Within r²SCAN, V(Ni)^{×} in yttrium nickel borocarbide [I4/mmm, tetragonal] (Ni-rich conditions) is found to have a formation energy before geometry optimization of 2.47 eV and a Δμ_tot of 0.0 μB.

V(Ni)^{×} in U3Ni3Sn4 [I-43d, cubic] (Ni-rich conditions) was studied in r²SCAN, where its formation energy before geometry optimization equals 1.07 eV and its Δμ_tot equals 0.3 μB.

Within r²SCAN, V(Ge)^{×} in LaCoGe2 [Cmcm, orthorhombic] (4c site (0, 0.46, 0.25), under Ge-rich conditions) is found to have a formation energy before geometry optimization of 2.05 eV and a Δμ_tot of 0.2 μB.

Within r²SCAN, V(O)^{×} in Ba2Ag2NiO2Se2 [I4/mmm, tetragonal] (O-rich conditions) is found to have a formation energy before geometry optimization of 4.29 eV and a Δμ_tot of 0.0 μB.

Within r²SCAN, V(In)^{×} in Pd2In3 [P-3m1, trigonal] (Wyckoff 2d, x = 1/3, y = 2/3, z = 0.64, indium-rich growth) is found to have a formation energy before geometry optimization of 2.02 eV and a Δμ_tot of 0.0 μB.

V(Ir)^{×} in YIr4B4 [P4_2/n, tetragonal] (Ir-rich conditions) was studied in r²SCAN, where its formation energy before geometry optimization equals 3.03 eV and its Δμ_tot equals 0.0 μB.

Within r²SCAN, V(N)^{×} in YTaN2 [Pnma, orthorhombic] (4c site (0.24, 0.25, 0.5), under N-rich conditions) is found to have a formation energy before geometry optimization of 3.79 eV and a Δμ_tot of 0.0 μB.

V(Al)^{×} in Ca3Al2Ge2 [Immm, orthorhombic] (Al-rich conditions) was studied in r²SCAN, where its formation energy before geometry optimization equals 1.76 eV.